First-principles data

interstitial hydrogen in amorphous InGaZnO4, 168-atom sample no. 5 by r2SCAN + transition-state theory (remark: a learned potential made the glass; the activation energy is too high, to judge by measurements) => base-10 logarithm of the defect diffusivity in cm²/s at 100 °C in the +1 charge state -17.4, base-10 logarithm of the defect diffusivity in cm²/s at 200 °C in the +1 charge state -14.1, base-10 logarithm of the defect diffusivity in cm²/s at 300 °C in the +1 charge state -12.0, base-10 logarithm of the defect diffusivity in cm²/s at 400 °C in the +1 charge state -10.5